First-principles data

crystal, space group, method, mean atomic volume [A^3/atom]
potassium barium iodide K2BaI4, C2/m, r2SCAN+rVV10, 49